Formula; Symmetry; System; Method; Bond length B-C (at the defect) [Å]
wurtzite AlN; P63mc; B on Al's site next to C on N's site, charge 0, C1 but nearly Cs symmetry; PBEsol at r2SCAN's lattice; 1.645